Simulation summary

Crystal; Space group; Case; Functional; Average volume per atom [Å³/atom]
rhombohedral KTaF₆ (potassium hexafluorotantalate); R3̄m; -; DFT-r2SCAN; 15.5
orthorhombic TiNb₅; Cmmm; at 10 GPa; DFT-r2SCAN; 16.9
orthorhombic Hf₂ZrTiO₈; Cmm2; -1.2% (001) biaxial strain; HSEsol; 11.6
orthorhombic ScTa₅; Cmmm; -; DFT-PBEsol; 18.2